Computed values

## AlTa$_{4}$C$_{3}$ MAX phase
r²SCAN+SOC results
D(E) averaged from about 0.4 eV below to about 0.4 eV above E$_{F}$: 0.299 states/eV per atom

## Au$_{2}$Pd$_{6}$Zr (C2/m), neutral Pd monovacancy (next to 3 Au and 9 Pd), 36-atom simulation cell
LDA results
D(E) averaged from about 0.4 eV below to about 0.4 eV above E$_{F}$: 0.595 states/eV per atom

## Mo$_{2}$CaO$_{4}$ (Cmcm)
HSE12 results
D(E) averaged from about 0.4 eV below to about 0.4 eV above E$_{F}$: 0.146 states/eV per atom

## Al$_{4}$Mn$_{8}$Ti$_{3}$Ta (Pm-3m)
PBEsol results
D(E) averaged from about 0.4 eV below to about 0.4 eV above E$_{F}$: 0.734 states/eV per atom
spin polarization near E$_{F}$: -75.75 %
maximum local spin moment: 1.587 μB
magnetocrystalline anisotropy energy (positive for an easy axis): 0.000 meV atom⁻¹
MAE per unit volume (positive for easy-axis anisotropy): 0.000 MJ/m³
orbital moment of the most magnetic element: 0.023 μB

## Al$_{2}$Ag$_{3}$Au$_{8}$ (Cmmm), Ge incorporated on the Al sublattice, 1-in-4 replacement
HSE06 results
remark: doubtful: it relaxed to a cell whose proportions differ from the given one's by over 8%
D(E) averaged from about 0.4 eV below to about 0.4 eV above E$_{F}$: 0.269 states/eV per atom

## Zr$_{2}$Hf$_{3}$CN$_{4}$ (I4/mmm)
r2SCAN results
remark: doubtful
D(E) averaged from about 0.4 eV below to about 0.4 eV above E$_{F}$: 0.255 states/eV per atom

## MgPt6Ga (P4/mmm), Zn substituting for Pt (next to 4 Mg and 8 Pt), 1 in 24
r2SCAN results
D(E) averaged from about 0.4 eV below to about 0.4 eV above E$_{F}$: 0.609 states/eV per atom

## Au$_{3}$Sb$_{2}$ (P2$_{1}$/c), neutral Sb-on-Au antisite defect (4-fold site), 30-atom simulation cell
r2SCAN results
D(E) averaged from about 0.4 eV below to about 0.4 eV above E$_{F}$: 0.346 states/eV per atom

## Sc$_{7}$P$_{3}$ (P6$_{3}$mc), Nb incorporated on the Sc sublattice (site 1 of 3), 1-in-28 replacement
r²SCAN+SOC results
D(E) averaged from about 0.4 eV below to about 0.4 eV above E$_{F}$: 0.800 states/eV per atom

## SnZn$_{5}$Y$_{6}$ (Immm), neutral B interstitial, 24-atom simulation cell
r2SCAN results
D(E) averaged from about 0.4 eV below to about 0.4 eV above E$_{F}$: 0.631 states/eV per atom

## Zn$_{2}$PtY$_{3}$ (P-3m1)
r2SCAN results
D(E) averaged from about 0.4 eV below to about 0.4 eV above E$_{F}$: 0.543 states/eV per atom

## YZnGa (P63mc), Cu substituting for Zn, 1 in 8
HSE06 results
D(E) averaged from about 0.4 eV below to about 0.4 eV above E$_{F}$: 0.234 states/eV per atom